Calculated properties

Mn6FeCo5 (001) (space group Immm, orthorhombic), 11.9 Å thick film / HISS / calculated band-gap energy 0.00 eV
In3Te4 (space group R-3m, rhombohedral), lead at the indium position (site 1 of 2), 1 in every 12 substituted / rVV10 / energy of substitution 0.08 eV
ScZr9In2 (space group P4/mmm, tetragonal) / r²SCAN / density of states within about 0.4 eV of the Fermi energy 1.042 states/eV per atom
Li2ThBr6 (space group P-31m, trigonal), 2D form, 2-layer / HSE06+D3(BJ) / calculated Eg (direct) 5.512 eV
Sc4Ge2O (100) (space group I4/mmm, tetragonal), 8.3 Å thick film / HSE06 (remark: doubtful: it includes the strain energy of another functional's geometry) / surface formation energy 1.25 J/m^2
gadolinium tetraboride (space group P4/mbm, tetragonal), zirconium at the gadolinium position, 1 in every 8 substituted / MS-PBEl / density of states within about 0.4 eV of the Fermi energy 0.129 states/eV per atom / spin polarization near the Fermi level -17.83 % / total spin magnetic moment of the cell 48.73 μB / largest local spin magnetic moment μ_spin 6.821 μB
Ru7Rh2Pt (space group P-6m2, hexagonal) / HSE06 / density of states within about 0.4 eV of the Fermi energy 0.756 states/eV per atom
YNiSiN, (100) surface slab, film thickness ~7 Å, plane indexed on the ordered lattice, Fe replacing the outermost Ni atoms / PBEsol / average nearest-neighbor distance ⟨dNN⟩ 2.009 Å / vertical distance between the top and bottom atoms 5.822 Å / separation between a replacement atom and the closest atom in the rest of the thin film 2.258 Å
SrCaPt (space group F-43m, cubic), neutral platinum vacancy, calculated in a cell of 48 atoms / r²SCAN+rVV10 (remark: doubtful: the moment doesn't fit the electron count, so bands are partly filled on this k-mesh) / total spin magnetic moment of the cell 1.25 μB / largest local spin magnetic moment μ_spin 0.034 μB
Y3Te2Se (space group I4/mmm), (110) surface, 5.9 Å film / r²SCAN / workfunction 3.16 eV
ScPdGa4 (space group P21/m), neutral Pd vacancy, 24-atom cell, from the pure elements / PET-MAD-S 1.6 (machine-learned potential) / energy of formation 1.63 eV
InAlS3 (space group Cmc2_1, orthorhombic) / MACE-MPA-0+D3(BJ) (machine-learned potential) / isotropic shear modulus μ (Hill approximation) 19.00 GPa / Young's modulus (Voigt–Reuss–Hill average) 50.69 GPa / isotropic Poisson ratio (VRH) 0.334
Ru3NiAl6 (space group Amm2, orthorhombic) / PBEsol / volume 13.3 Å³ per atom
Ge4Si5C3 (space group P3m1, trigonal), neutral silicon vacancy (site 2 of 5), relative to the pure elements, supercell of 48 atoms / r²SCAN+D3(BJ)+SOC (remark: doubtful: it includes the strain energy of another functional's geometry) / energy of formation 3.07 eV
Co5GeSi4 (110) (space group P4/m, tetragonal), 13.6 Å thick film / r²SCAN / density of states within about 0.2 eV of the Fermi energy 0.383 states/eV per atom
AuSn (110) (space group P4/mmm, tetragonal), 9.7 Å thick film / r²SCAN (remark: doubtful) / density of states within about 0.2 eV of the Fermi energy 0.376 states/eV per atom